Computed values

orthorhombic FeCo3 intermetallic in Pmmm, no. 47, [010] axis strained by +2%, remaining dimensions unchanged by PBEsol → net magnetic moment 1.82 μB per atom
hexagonal FeNiGe (iron nickel germanide) in P63/mmc, no. 194, under biaxial strain of +1.6% in the (11-20) plane by LDA → net magnetic moment 0.52 μB per atom
grattarolaite (Fe3PO7) in R3m, -2.25% biaxial strain in the (0001) plane by r2SCAN (remark: not the ground state) → net magnetic moment 1.36 μB per atom
RhCo3 in P-6m2, at 10 GPa by PBEsol → net magnetic moment 0.00 μB per atom
orthorhombic Fe3PtPdNi intermetallic in Pmm2, no. 25 by PBEsol → net magnetic moment 1.65 μB per atom
MnFeCoNi5 in Pmm2, -0.5% biaxial strain in the (001) plane by PBEsol → net magnetic moment 1.29 μB per atom
tetragonal Sr3CrTaO7 (strontium chromium tantalum oxide) in I4mm, no. 107 by PBE+U → net magnetic moment 0.00 μB per atom
monoclinic Na2Co3PdO6 (sodium cobalt palladium oxide) in C2/m, no. 12 by r2SCAN → net magnetic moment 0.25 μB per atom
hexagonal Ba3FeN3 (barium iron nitride) in P63/m, no. 176, under biaxial strain of -4.5% in the (0001) plane by r2SCAN+rVV10 → net magnetic moment 0.00 μB per atom
L12 PtFe3 in Pm-3m by r2SCAN → net magnetic moment 2.32 μB per atom [measured: saturation moment per atom 2.2 μB (Cu3Au (L1_2) type, ordered, extrapolated to 0 K, magnetization)]
tetragonal CdCoO3 (cadmium cobalt oxide) in P4/mmm, no. 123, at 6 GPa by PBE → net magnetic moment 0.45 μB per atom
MnGeO4 in Cmmm, on the lattice of MnSnO4 by r2SCAN → net magnetic moment 0.50 μB per atom
rhombohedral Mn2NiAuSb2 (manganese nickel gold antimonide) in R3m, no. 160, +1% equibiaxial strain in (0001), other strain components zero by PBE → net magnetic moment 1.50 μB per atom
tetragonal La2CoTi3O10 (lanthanum cobalt titanium oxide) in I-4m2, no. 119 by PBE+U → net magnetic moment 0.19 μB per atom
monoclinic NiWO4, AFM, alternating (001) planes by PBE+U → net magnetic moment 0.00 μB per atom
orthorhombic KMnTa2O7 (potassium manganese tantalum oxide) in Pmc21, no. 26 by PBE+U → net magnetic moment 0.36 μB per atom